With DFT-PBEsol, we obtain for Cr2CuSe4 in #141 a lattice parameter a of 7.223 Å and a c-axis length of 10.21 Å. Calculations on Sn substituting for Mn in InMnO3 in P63/mmc (12.5% Sn) with DFT-PBEsol (remark: not the ground state) yield a lattice parameter a of 3.399 Å, a c-axis length of 11.81 Å, an average of the 5 shortest interatomic distances from the doping site of 2.013 Å and a volume change per atom of 3.184 %. With DFT-PBE, we obtain for SnSiGe2 in I-42d a lattice parameter a of 5.907 Å, a c-axis length of 11.72 Å, a ρ of 4.745 g cm⁻³, a mean nearest-neighbour distance of 2.499 Å and a minimum pair distance r_min (H atoms omitted) of 2.442 Å. Calculations on In2SeS in #187 with PBE+D3(BJ) yield a lattice parameter a of 3.945 Å, a c-axis length of 16.41 Å, a ρ of 5.114 g cm⁻³, a mean nearest-neighbour distance of 2.592 Å and an In–neighbour distance averaged over the 4 closest atoms of 2.640 Å.